## CuPtMn$_{2}$ (space group I-4m2)
r²SCAN results
calculated bandgap energy: 0.00 eV

## C12H12N2O8S (space group P-1)
r2SCAN+rVV10 results
calculated bandgap energy: 2.95 eV

## CuMg2F6 (space group P42/mnm)
HSE results
calculated bandgap energy: 4.51 eV

## C$_{3}$H$_{12}$Li$_{2}$N$_{6}$O$_{7}$S (space group C2/c)
HSE results
calculated bandgap energy: 7.10 eV

## ReNaO$_{2}$F$_{4}$ (space group P-42$_{1}$m)
HSE results
calculated bandgap energy: 5.05 eV

## BaLaF6 (space group P-1)
HSE results
calculated bandgap energy: 2.82 eV

## SrNdAl3O7 (space group Cmm2)
HSE results
remark: 4f levels left out
calculated bandgap energy: 5.97 eV

## CoNaRbO$_{3}$ (space group C2/c)
r2SCAN+U results
calculated bandgap energy: 0.97 eV

## Ga$_{2}$SrSe$_{4}$ (space group I422)
HSE results
calculated bandgap energy: 2.75 eV

## RuW$_{2}$V$_{3}$ (space group P4/mmm)
r²SCAN results
calculated bandgap energy: 0.00 eV

## Sr3MgRu2O9 (space group P21/c)
HSE results
calculated bandgap energy: 2.57 eV

## RbCuZrTe3 (space group P21/m)
r2SCAN+rVV10 results
calculated bandgap energy: 0.15 eV